Simulation summary

r2SCAN run on cubic ZrRuTe (No. 216) finished: E_form = -0.80 eV/atom
HSE06 run on tetragonal LiFe(O2)2 (No. 86) finished: E_form = -0.83 eV/atom
r²SCAN+rVV10 run on GaTiSbO6 (Pbcn) finished: E_form = -2.37 eV/atom
r2SCAN run on orthorhombic Hf4PtAu2Si (No. 38) finished: E_form = -0.72 eV/atom
r2SCAN run on tetragonal CsMgMnBi2 (No. 119) finished: E_form = -0.38 eV/atom
r²SCAN+rVV10 run on C3Sb4 (R-3m) finished: E_form = 0.05 eV/atom
r2SCAN run on orthorhombic Ir3O5 (No. 31) finished: E_form = -0.83 eV/atom
r2SCAN run on tetragonal Li4Cu5AuAs2Cl2 (No. 139) finished: E_form = -0.76 eV/atom
r²SCAN+rVV10 run on Cu3VS3 (P1) finished: E_form = -0.54 eV/atom
r²SCAN+rVV10 run on monoclinic Ni2MoS5 (No. 6) finished: E_form = -0.52 eV/atom
r2SCAN run on In2Ta2O5 (Pm) finished: E_form = -2.28 eV/atom
r²SCAN+U run on triclinic CrMoO5 (No. 2) finished: E_form = -1.89 eV/atom
r2SCAN run on orthorhombic TiMnB4 (No. 55) finished: E_form = -0.59 eV/atom
r²SCAN+rVV10 run on Ba3MgO4 (P4/nmm) finished: E_form = -2.86 eV/atom
r2SCAN run on orthorhombic YFeOs (No. 62) finished: E_form = -0.07 eV/atom
r2SCAN run on Sr3ScInSb4 (Pmn21) finished: E_form = -1.04 eV/atom